- short-circuited RuAl(110)/HfO2(001)/RuAl(110) capacitor with a ferroelectric Pca2_1 film, 8 cation planes thick, CsCl-type RuAl strained to fit the film, abrupt single-domain model, polarization counted from cubic fluorite, polarized from bottom to top, with one O moved from the film's outermost layer into the electrode at the bottom interface, one per 79 Å², neutral cell: LDA on r²SCAN+rVV10 geometries (remark: the same calculation in r2SCAN+rVV10 missed its lab check) energy change on moving that oxygen atom into the electrode 2.12 eV